First-principles data

Q: What does MACE-MPA-0 (machine-learned potential) give for B replacing C (site 2 of 7) in TiHf₅NbC₇ in Cm (1 out of 21)?
A: The substitutional energy is 1.2 eV.

Task: estimate the N12 result for Ge replacing Ga (site 1 of 3) in Sr₂Au₃CuGa₄ in C222 (1 out of 12) (remark: doubtful: it includes the strain energy of another functional's geometry).
Answer: substitutional energy 0.2 eV

Task: estimate the rSCAN result for In replacing Cd in SrCd₂As₂ in P3̄m1 (1 out of 12) (remark: doubtful: it includes the strain energy of another functional's geometry).
Answer: substitutional energy 0.7 eV

Q: What does PBEsol give for La replacing Y (next to 2 Ir and 4 Te) in Y₄IrTe₃ in Cmmm (1 out of 16)?
A: The substitutional energy is -0.3 eV.

Task: estimate the HSE06 result for As replacing O (site 1 of 4) in CuZnP₂O₇ in C2 (1 out of 28) (remark: doubtful: it includes the strain energy of another functional's geometry).
Answer: substitutional energy 6.0 eV

Task: estimate the r²SCAN result for Hf replacing Ta in TaNbRu₆ in I4/mmm (1 out of 4).
Answer: substitutional energy 0.0 eV

Q: What does r2SCAN+rVV10 give for V substituting for Mn in MnPtNi2N in P4/mmm (1 in 8)?
A: The substitutional energy is -0.5 eV.

Task: estimate the PET-OMat-S (machine-learned potential) result for Hf replacing Sc in 2H-ScCuO₂ (1 out of 8).
Answer: substitutional energy 0.4 eV

Task: estimate the HSE06 result for As substituting for O (6-fold site) in Cs2CaCd2O4 in C2/m (1 in 12).
Answer: substitutional energy 3.8 eV

Task: estimate the r2SCAN+rVV10 result for Y replacing Te in γ-tellurium dioxide (1 out of 8) (remark: doubtful: it includes the strain energy of another functional's geometry).
Answer: substitutional energy -5.9 eV

Q: What does PBEsol give for Mn replacing Cr in LaCr₂Si₂C in P4/mmm (1 out of 8) (remark: doubtful)?
A: The substitutional energy is -0.1 eV.

Q: What does HSE06 give for In replacing Al (site 2 of 3) in TaIr₄Al₅ in P4/mmm (1 out of 20)?
A: The substitutional energy is 1.7 eV.

Task: estimate the PET-OMAD-S+D3(BJ) (machine-learned potential) result for Te replacing As (next to 4 In) in In₅Ga₂P₅As₂ in Imm2 (1 out of 4).
Answer: substitutional energy 0.2 eV

Q: What does PBEsol give for C replacing N (site 3 of 5) in Ga₅AlN₅As in Cm (1 out of 15) (remark: doubtful)?
A: The substitutional energy is 1.6 eV.

Task: estimate the SOGGA11 result for Cu replacing Ni (site 2 of 2) in Ni₃V₂O₈ (nickel orthovanadate) in Cmce (1 out of 6) (remark: doubtful: it includes the strain energy of another functional's geometry).
Answer: substitutional energy 0.8 eV

Q: What does r²SCAN give for Si substituting for Ga (5-fold site) in Y3Au7Ga4 in P-1 (1 in 8)?
A: The substitutional energy is 0.1 eV.

Task: estimate the r²SCAN result for Mo replacing Ir in Sr₅Ir₃O₁₂ in P6̄2m (1 out of 6) (remark: doubtful: the cells may be in different spin or electronic states, so their differences needn't come from the stated change).
Answer: substitutional energy -5.1 eV

Q: What does SevenNet-0 (machine-learned potential) give for C replacing S in TiS (titanium monosulfide) in P6̄m2 (1 out of 27)?
A: The substitutional energy is 1.8 eV.

Task: estimate the SevenNet-l3i5 (machine-learned potential) result for Ni replacing Co in Ta₂CrCo₃ in R3̄m (1 out of 12).
Answer: substitutional energy 0.0 eV

Task: estimate the mBEEF result for I substituting for Te (site 2 of 3) in HfZrSeTe3 in Cm (1 in 18) (remark: doubtful: it includes the strain energy of another functional's geometry).
Answer: substitutional energy -0.1 eV

Q: What does HSE06 give for Al replacing B (next to 2 N) in B₅N₂P₂As in I4̄m2 (1 out of 25) (remark: doubtful: it includes the strain energy of another functional's geometry)?
A: The substitutional energy is -0.2 eV.

Q: What does PBEsol give for Li replacing Ge (site 4 of 4) in SnGe₂Te₃ in Cm (1 out of 12)?
A: The substitutional energy is -1.4 eV.

Task: estimate the LDA result for Re replacing Sn in ilmenite-type calcium stannate (1 out of 8) (remark: doubtful: it includes the strain energy of another functional's geometry).
Answer: substitutional energy 2.4 eV

Q: What does r²SCAN give for Fe replacing Co in L12 CoPt₃ (1 out of 8)?
A: The substitutional energy is -0.6 eV.